First-principles data

compound & symmetry & case & method & remark & result \\
\hline
W4N3 & I4/mmm & at 4 GPa & SevenNet-l3i5 (machine-learned potential) & - & volume per atom 11.2 A^3/atom \\
CdHgMg$_{2}$Se$_{4}$ & Pmm2 & sheared by +1.5% between the [010] and [100] axes & r2SCAN & - & theoretical energy gap 1.35 eV \\
Ga$_{2}$NP & R3m & ε = -2.4% along [0001], all other strain components zero & PBEsol & - & D(E) averaged from about 0.2 eV below to about 0.2 eV above E$_{F}$ 0.066 states/eV per atom; energy difference ΔE with respect to the unstrained lattice 7.327 meV/atom; stress along the uniaxial loading direction (positive for tension) -6.351 GPa \\
ordered Mg$_{0.4}$Zn$_{0.6}$O & I-4m2 & uniaxial [001] strain of -0.75% & PBEsol & - & energy difference ΔE with respect to the unstrained lattice 0.121 meV/atom; stress along the uniaxial loading direction (positive for tension) -0.393 GPa \\
Nb$_{4}$Te$_{3}$SSe$_{4}$ & - & freestanding sheet, +1.6% uniaxial strain along the shortest lattice vector & MACE-MPA-0 (machine-learned potential) & - & energy difference ΔE with respect to the unstrained lattice -0.627 meV/atom; uniaxial stress as force per unit width (positive for tension) 0.202 N/m \\
InGa$_{2}$Sb$_{2}$As & Imm2 & - & PET-MAD-S 1.6 (machine-learned potential) & - & volume per atom 28.7 A^3/atom \\
fluorite-type cobalt disilicide & Fm-3m & +1.6% (001) biaxial strain, out-of-plane dimension fixed & rev-vdW-DF2 & - & D(E) averaged from about 0.2 eV below to about 0.2 eV above E$_{F}$ 0.369 states/eV per atom; average Fermi velocity 7.054 10⁵ m/s; energy difference ΔE with respect to the unstrained lattice 7.607 meV/atom; mean in-plane normal stress in the tension-positive convention 5.703 GPa \\
Mn$_{3}$FeNi$_{4}$ & P4/mmm & - & PET-OMat-S (machine-learned potential) & - & bulk elastic modulus 145 GPa \\
Ru$_{6}$PtNiSi$_{4}$ & Pm & - & PET-OMat-S (machine-learned potential) & - & G$_{VRH}$ 90.24 GPa; VRH Young's modulus 240.2 GPa \\
CuAu-ordered GaAlAs2 & P-4m2 & +2% uniaxial strain along [001], other dimensions held & PBE+D3(BJ) & - & energy difference ΔE with respect to the unstrained lattice 3.036 meV/atom; stress along the uniaxial loading direction (positive for tension) 2.097 GPa \\
ordered NiGe$_{0.25}$Si$_{0.75}$ & R3 & +1% (0001) biaxial strain, out-of-plane dimension fixed & LDA & - & D(E) averaged from about 0.2 eV below to about 0.2 eV above E$_{F}$ 0.334 states/eV per atom; energy difference ΔE with respect to the unstrained lattice 3.060 meV/atom; mean in-plane normal stress in the tension-positive convention 4.214 GPa \\
Al3PAsSb & Cm & +4.5% biaxial strain in the (001) plane & PBEsol & without LO-TO splitting & highest-frequency Γ mode without LO–TO splitting 384 cm^-1 \\
ZrSi$_{2}$N$_{4}$ & Pm & - & MACE-MPA-0 (machine-learned potential) & - & volume per atom 12.4 A^3/atom \\
Y$_{2}$Al$_{5}$N$_{7}$ & R-3m & - & LDA & - & formation energy from the elements -1.58 eV/atom \\
TaReS$_{2}$Se$_{2}$ & P-6m2 & - & PBE+D3(BJ) & - & formation energy from the elements -0.59 eV/atom \\
ZnCdGaAl3O8 & R3m & +0.75% biaxial strain in the (0001) plane & r2SCAN & - & volume per atom 10.3 A^3/atom \\